| formula | symmetry | system | theory | remark | result |
|---|---|---|---|---|---|
| tetragonal NdY2O4Cl | P4/mmm, no. 123 | - | BEEF-vdW | - | formation energy -3.3 eV per atom |
| monoclinic Ca2Sc3Se6 | C2/m, no. 12 | - | HISS | - | volume 24 Å³ per atom |
| tetragonal ZrMnGe | I4/mmm, no. 139 | +0.75% uniaxial strain along [001] | SCAN | doubtful | volume 16 Å³ per atom |
| tetragonal AlPb2TaO6 | I4/m, no. 87 | at 6 GPa | PET-OMAD-S (machine-learned potential) | - | volume 12 Å³ per atom |
| Mg2Hg3SeSTe3 | C2221 | - | r²SCAN+D4 | - | hole mass (harmonic mean over directions) 0.428 m_e |
| orthorhombic strontium metaborate | Cccm, no. 66 | on the lattice of CaB2O4 | r²SCAN-L | - | hole mass (harmonic mean over directions) 1.449 m_e; median energy of the optical transitions 14.13 eV |
| tetragonal Cs2TaOBr5 | I4mm, no. 107 | - | TASK | - | hole mass (harmonic mean over directions) 1.806 m_e |
| orthorhombic Rb2AgCl | Cmcm, no. 63 | - | DFT-LDA | - | formation energy -1.0 eV per atom |
| orthorhombic MgNb3Ir2NiIn2 | Amm2, no. 38 | - | GGA-PBEsol | without LO-TO splitting | highest zone-center phonon frequency 335 cm⁻¹ |
| cubic Sr2BiTaO6 | Fm-3m, no. 225 | on the lattice of Ba2BiTaO6 | DD-r²SCANH | - | calculated band gap 4.0 eV |
| monoclinic CHN5O3 | Cc, no. 9 | - | HSE06+BSE | - | binding energy of the lowest direct exciton 4.170 eV; energy of the lowest bright exciton 3.399 eV |
| triclinic C3H6N10Te3 | P1, no. 1 | at 2 GPa | r²SCAN+D3(BJ) | - | density of states within about 0.4 eV of the Fermi level 0.130 states/eV per atom |